[r²SCAN] an extra La atom in amorphous SrTiO3, charge +3, mean over cells' lowest sites (remark: this method missed its lab check; a learned potential made the glass): distance between La and the closest atom = 2.38 angstrom
[r²SCAN] single interstitial La atom in a-CaMgSi2O6, charge +3, mean over cells' lowest sites (remark: this method missed its lab check; a learned potential made the glass): distance between La and the closest atom = 2.28 angstrom